With r²SCAN+U, we obtain for Ba8Ni7SnF32 [P1] a bandgap calculated with spin–orbit coupling (SOC) of 3.63 eV.
Calculations on Y17Bi6GaO36 [P1] with r²SCANh yield a bandgap calculated with spin–orbit coupling (SOC) of 3.37 eV and a ρ of 6.22 g/cm^3.
With HSEsol, we obtain for Hg7CdZn24Se32 [Cm] a bandgap calculated with spin–orbit coupling (SOC) of 1.55 eV, a ρ of 6.15 g/cm^3 and a formation energy ΔE_cp relative to the most competing phases of 8 meV/atom.
With r²SCANh, we obtain for Sr8Bi11AsO38 [P2] a bandgap calculated with spin–orbit coupling (SOC) of 1.51 eV, a ρ of 6.88 g/cm^3 and a formation energy ΔE_cp relative to the most competing phases of 91 meV/atom.
Calculations on Au3Sb(NO2)4(NO3)16 [P-1] with HSE06+D3 yield a bandgap calculated with spin–orbit coupling (SOC) of 3.26 eV, a ρ of 2.94 g/cm^3 and a formation energy ΔE_cp relative to the most competing phases of 19 meV/atom.
Calculations on the strontium calcium zirconium oxide SrCa7Zr12O32 [Cm] with hybrid DFT (HSE06) yield a bandgap calculated with spin–orbit coupling (SOC) of 5.41 eV.
Calculations on the lanthanum titanium oxide La2Ti3O9 [Pmmm] with hybrid DFT (HSE06) yield a bandgap calculated with spin–orbit coupling (SOC) of 3.26 eV.
With r²SCANh, we obtain for GaAl7Te16O44 [P1] a bandgap calculated with spin–orbit coupling (SOC) of 3.97 eV, a ρ of 5.11 g/cm^3 and a formation energy ΔE_cp relative to the most competing phases of 1 meV/atom.